Crystal	Case	Method	Remark	Result
the reaction CHCCHCC* → CCHCC* + CH* on Ru(0001)	-	r2SCAN+rVV10//rev-vdW-DF2	the same calculation in rev-vdW-DF2 missed its lab check	activation barrier from the adsorbed reactant 1.25 eV
Al(CH₃)₃(a) → Al(CH₃)₂(a) + CH₃(a), θ-CuAl₂(001), Al termination	-	rev-vdW-DF2	this method missed its lab check	activation barrier from the adsorbed reactant 0.16 eV; energy of the transition state relative to the gas-phase reactant -0.82 eV
surface reaction Ir(acac)3(ads) → Ir(acac)2(ads) + acac(ads) on Ir(111) at an initial O coverage of 5.0 nm⁻²	1.61 nm² cell, acac: acetylacetonate	r2SCAN+rVV10//rev-vdW-DF2	the same calculation in rev-vdW-DF2 missed its lab check on clean surfaces' barriers; DFT didn't follow the whole path	activation barrier from the adsorbed reactant 1.37 eV
reaction SiI3CH3* → SiI2CH3* + I* on Si-terminated ZrSi2(021) (axes c < a < b)	-	rev-vdW-DF2	this method missed its lab check	activation barrier from the adsorbed reactant 0.10 eV; energy of the transition state relative to the gas-phase reactant -0.71 eV
reaction HCl* → Cl* + H* on Si-terminated CoSi2(111) precovered with 5.4 SiCl per nm²	cell cross-section 1.12 nm^2	r2SCAN+rVV10//rev-vdW-DF2	the same calculation in rev-vdW-DF2 missed its lab check on clean surfaces' barriers	activation barrier from the adsorbed reactant 0.28 eV; reverse activation barrier from the separately adsorbed products 1.23 eV; energy of the transition state relative to the gas-phase reactant -0.05 eV; energy of the transition state less that on the clean surface, both relative to the gas -0.05 eV
CH₂CHC* dissociation to CH₂* + CHC* on Si-precovered CoSi(100) (Co/Si termination, 15.4 Si adatoms nm⁻²)	cell cross-section 1.17 nm^2	r2SCAN+rVV10//rev-vdW-DF2	the same calculation in rev-vdW-DF2 missed its lab check on clean surfaces' barriers; the barrier may be too high, as the path starts above the reactants' lowest state; the slab's lower magnetic state isn't used	activation barrier from the adsorbed reactant 2.56 eV; energy of the transition state less that on the clean surface, both relative to the gas 0.78 eV
reaction Ti(CH3CH(CH2)CH3)F3* → Ti(CH3C(CH2)CH3)F3* + H* on Al-terminated γ-TiAl(110)	-	rev-vdW-DF2	this method missed its lab check; the barrier may be too low, as DFT didn't follow the whole path	activation barrier from the adsorbed reactant 0.52 eV
the reaction CH3CHC* → CH2CHC* + H* on Si-terminated tetragonal MoSi2(112)	-	rev-vdW-DF2	this method missed its lab check; the surface itself rearranges	activation barrier from the adsorbed reactant 0.64 eV
reaction CH₃CH(O)CH₂N(CH₂)CH₂* → CH₃CH(O)CH₂NCH₂* + CH₂* on Ni-terminated δ-Ni₂Si(100) (axes b < a < c)	-	r2SCAN+rVV10//rev-vdW-DF2	the same calculation in rev-vdW-DF2 missed its lab check	activation barrier from the adsorbed reactant 1.31 eV
reaction Ni(cyclo[CCHCHCHCH])(Cp)* → Ni(Cp)* + cyclo[CCHCHCHCH]* on Al/Ni-terminated NiAl(110)	-	RPBE//rev-vdW-DF2	the saddle has no imaginary mode on a rigid slab	activation barrier from the adsorbed reactant 0.33 eV
dissociation of adsorbed cyclo[C(CH₂)CHCHCHCH] into cyclo[C(CH)CHCHCHCH]* and H* on Rh(111)	-	RPBE//rev-vdW-DF2	-	activation barrier from the adsorbed reactant 1.08 eV; energy of the transition state relative to the gas-phase reactant -0.84 eV
loss of one H atom from adsorbed W(CH₃)₂ to the surface, forming W(CH₂)(CH₃)* and H*, on Si-terminated WSi₂(112) in the tetragonal phase	-	optB88-vdW//rev-vdW-DF2	the same calculation in rev-vdW-DF2 missed its lab check; the barrier may be too low, as DFT didn't follow the whole path	activation barrier from the adsorbed reactant 0.65 eV